Simulation summary

individual Rh atom on the (100) surface of Pt by DFT-PBEsol (remark: the same calculation in r2SCAN+rVV10 missed its lab check on barriers; functionals disagree on its spin) → hopping diffusion barrier in the easiest direction 1.232 eV, barrier for exchange with a surface atom 0.499 eV
single W adatom on the Cu(100) surface whose outermost layer is one-quarter Ag by DFT-PBEsol (remark: not checked against measurements; the adatom is metastable, as it's lower once it enters or rearranges the surface; the added element's arrangement is assumed) → hopping diffusion barrier in the easiest direction 0.784 eV, barrier for exchange with a surface atom 0.335 eV
individual chromium atom on otherwise adsorbate-free W2N(001) with a tetragonal β-Mo2N-type lattice by r²SCAN+rVV10 (remark: this method missed its lab check on barriers; the adatom is metastable, as it's lower once it enters or rearranges the surface; it may sink or react before it hops; the slab's magnetism may be an artefact; the surface is metastable, as it has a lower form) → hopping diffusion barrier in the easiest direction 0.582 eV
individual Fe atom on the (111) surface of Pd by DFT-PBEsol (remark: the same calculation in r2SCAN+rVV10 missed its lab check on barriers) → hopping diffusion barrier in the easiest direction 0.165 eV
isolated Ag adatom on a 1T-PtS2 monolayer by rev-vdW-DF2 (remark: the same calculation in r2SCAN+rVV10 missed its lab check on barriers) → hopping diffusion barrier in the easiest direction 0.170 eV
single W atom adsorbed on a pseudomorphic Cu bilayer on Ir(111) by DFT-PBEsol (remark: not checked against measurements; the adatom is metastable, as it's lower once it enters or rearranges the surface; it may sink or react before it hops; it's partly embedded in the top layer; functionals disagree on its spin; the added element's arrangement is assumed) → hopping diffusion barrier in the easiest direction 0.688 eV, barrier for exchange with a surface atom 0.090 eV
individual Zr atom on the (211) surface of W by RPBE (remark: the same calculation in r2SCAN+rVV10 missed its lab check on barriers) → hopping diffusion barrier in the easiest direction 0.530 eV, hopping diffusion barrier in the second easiest direction 2.621 eV, barrier for exchange with a surface atom 2.137 eV
a single W adatom on Mo(110) with Cr in a quarter of its top layer by RPBE (remark: not checked against measurements; the added element's arrangement is assumed) → hopping diffusion barrier in the easiest direction 1.106 eV, barrier for exchange with a surface atom 1.872 eV
single Mn atom adsorbed on Ni(111) at a biaxial strain of −1.5% by RPBE (remark: not checked against measurements) → hopping diffusion barrier in the easiest direction 0.051 eV
isolated Ni adatom on clean wurtzite ZnO(10-10) by rev-vdW-DF2 (remark: the same calculation in r2SCAN+rVV10 missed its lab check on barriers; the adatom is metastable, as it's lower once it enters or rearranges the surface; assumes that the spin changes freely along the path) → hopping diffusion barrier in the easiest direction 0.404 eV, hopping diffusion barrier in the second easiest direction 1.449 eV
individual Mn atom on the (100) surface of Ag by DFT-PBEsol (remark: the same calculation in r2SCAN+rVV10 missed its lab check on barriers) → hopping diffusion barrier in the easiest direction 0.587 eV, barrier for exchange with a surface atom 0.567 eV
Ag/Rh(111) (single adatom, 3% biaxial tensile strain) by r²SCAN+rVV10 (remark: not checked against measurements; the slab's magnetism may be an artefact) → hopping diffusion barrier in the easiest direction 0.094 eV
a single Cl adatom on monolayer MoTe2 by HSE06//r²SCAN+rVV10 (remark: the same calculation in r2SCAN+rVV10 missed its lab check on barriers) → hopping diffusion barrier in the easiest direction 0.209 eV
a single Pt adatom on bare WC(0001), ending in W by RPBE (remark: the same calculation in r2SCAN+rVV10 missed its lab check on barriers) → hopping diffusion barrier in the easiest direction 0.605 eV
single Ag adatom on monolayer h-BN under 1.5% of biaxial tension by r²SCAN+rVV10 (remark: this method missed its lab check on barriers) → hopping diffusion barrier in the easiest direction 0.004 eV
individual Ni atom on the (0001) surface of Os by RPBE (remark: the same calculation in r2SCAN+rVV10 missed its lab check on barriers) → hopping diffusion barrier in the easiest direction 0.308 eV